First-principles data

the gas-phase reaction Nb(OMe)5 → NbH(OMe)4 + HCHO was studied in ωB97M-V//PBE0-D3(BJ) (remark: not checked against measurements), where its 298 K reaction enthalpy equals 203.9 kJ/mol, its reaction free energy at 298 K and 1 bar equals 157 kJ/mol, its reaction free energy at 500 K and 1 bar equals 125 kJ/mol and its reaction free energy at 700 K and 1 bar equals 93 kJ/mol.
Within PBE0-D3(BJ)//ωB97X-D3(BJ), the product complex (PC) for the silylation TaF₅(g) + SiHCl₃(g) → Ta(SiCl₃)F₄(g) + HF(g) (singlet state) (remark: not checked against measurements) is found to have a ΔH_298 with respect to the isolated reactants of 119.0 kJ/mol.